Simulation summary

band alignment (HSE06, as a correction to r2SCAN+rVV10) gives the (20-1) surface of TlCr3S5 (C2/m) (remark: about 0.5 eV more on a face of like energy) a HSE06 valence band offset (hole barrier) from CdTe at the most stable surface of -0.41 eV.